DFT results

* nitrogen-on-oxygen substitutional defect in InGaZnO4 (amorphous, 270 K/ps cooling), on a fourfold-coordinated O site with Zn (1.89, 1.95, 2.10 Å) and In (2.17 Å) neighbors in the pristine host: HSE (remark: a learned potential made the glass; not checked against measurements, and a related check on crystals missed; a single hole may be bound too weakly; one site in one model) defect correlation energy U_eff -0.45 eV